DFT results

Compound  Space group  Case  Theory  Film thickness required to reach an optical density of 3 at 193 nm [nm]  Film refractive index at 193 nm  k_film(193 nm)
Bi₂RuHf₆  P-62m  gap: HSE06  r2SCAN, with independent particles  45  1.75  2.35
Zr₃InN₂  P6₃/mmc  gap: HSE06  r2SCAN, with independent particles  56  2.01  1.88
Cu₄SrAs₂  R-3m  gap: HSE06  r2SCAN+rVV10, with independent particles  53  1.96  2.01
In₂CaP₂  P6₃/mmc  gap: HSE06  r2SCAN+rVV10 with the gap of HSE06, with independent particles  45  1.21  2.46
Ga₇PdCa₂  P-4m2  gap: HSE06  r2SCAN, with independent particles  52  0.84  2.19
TiScO  P4/nmm  gap: HSE06  r2SCAN, with independent particles  87  1.38  1.25
AlV₂N  P6₃/mmc  gap: HSE06  PBEsol, with independent particles  41  1.72  2.58
Sc3MgAg4  P4/mmm  gap: HSE06  PBEsol, with independent particles  52  1.35  2.12
Ti4MnPd3  P4/mmm  gap: HSE06  r2SCAN, with independent particles  47  1.00  2.39
WNb₄Ta₄  I4/mmm  gap: HSE06  r2SCAN, with independent particles  34  1.11  3.15
Na2Pd3Sn5  Pnma  gap: HSE06  r2SCAN, with independent particles  62  1.06  1.82
Nd5Co2O12  C2/m  gap: HSE06  r2SCAN, with independent particles  132  2.21  0.79